ordered Hf0.5Zr0.5Si(100) (Pmn2_1), 5.6 Å film / PW91 / density of states within about 0.2 eV of the Fermi energy 0.396 states/eV per atom